Calculated properties

Measurements on BeSe (sphalerite, F-43m) find a density of 4.315 g/cm³. Calculations on beryllium selenide (P4/nmm, No. 129) with HSE06+D3 yield a lattice parameter along the a axis of 3.602 Å, a c-axis length of 5.754 Å, a ρ of 3.915 g cm⁻³, a mean distance to the closest neighbouring atom of 2.243 Å, a min. Be–1NN distance of 2.243 Å and a distance from beryllium to the furthest atom in its first coordination sphere of 2.243 Å.
With HSE06 hybrid DFT, we obtain for tetragonal Cd4SSeTe2 (No. 111) a lattice parameter along the a axis of 6.295 Å, a c-axis length of 6.275 Å, a ρ of 5.448 g cm⁻³, a mean distance to the closest neighbouring atom of 2.661 Å, a min. Se–1NN distance of 2.687 Å and a distance from selenium to the furthest atom in its first coordination sphere of 2.687 Å.
With GGA-PBEsol, we obtain for CoPd$_{3}$ (P4/mmm, No. 123) (biaxially strained by -1% in the (001) plane) a lattice parameter along the a axis of 2.670 Å, a c-axis length of 7.610 Å, a ρ of 11.58 g cm⁻³, a mean distance to the closest neighbouring atom of 2.603 Å, a min. Co–1NN distance of 2.581 Å and a distance from cobalt to the furthest atom in its first coordination sphere of 2.670 Å.
Calculations on TaNbAs$_{2}$ (Imm2, No. 44) with r2SCAN meta-GGA yield a lattice parameter along the a axis of 3.443 Å, a b lattice parameter of 3.456 Å, a c-axis length of 11.75 Å, a ρ of 10.06 g cm⁻³ and a mean distance to the closest neighbouring atom of 2.617 Å.
With r2SCAN meta-GGA, we obtain for Mn2Co3Al (Cmmm) a lattice parameter along the a axis of 3.993 Å, a b lattice parameter of 11.99 Å, a c-axis length of 2.855 Å, a ρ of 7.619 g cm⁻³, a mean distance to the closest neighbouring atom of 2.447 Å and a min. Al–1NN distance of 2.454 Å.
With r2SCAN meta-GGA, we obtain for AcBr$_{2}$I (Cmcm, No. 63) (uniaxial [010] strain of +2%) a lattice parameter along the a axis of 4.714 Å, a b lattice parameter of 12.57 Å, a c-axis length of 9.531 Å, a ρ of 6.043 g cm⁻³, a mean distance to the closest neighbouring atom of 3.238 Å and a min. Br–1NN distance of 3.184 Å.
With r2SCAN meta-GGA, we obtain for Al$_{7}$As$_{5}$Sb$_{2}$ (I$\bar{4}$m2, No. 119) a lattice parameter along the a axis of 4.119 Å, a c-axis length of 40.69 Å, a ρ of 3.883 g cm⁻³ and a mean distance to the closest neighbouring atom of 2.502 Å.
With r2SCAN meta-GGA, we obtain for Rh$_{2}$Sn$_{3}$Pb (Fmm2, No. 42) a lattice parameter along the a axis of 5.778 Å, a b lattice parameter of 9.278 Å, a c-axis length of 9.100 Å, a ρ of 10.47 g cm⁻³, a mean distance to the closest neighbouring atom of 2.806 Å and a min. Sn–1NN distance of 2.788 Å.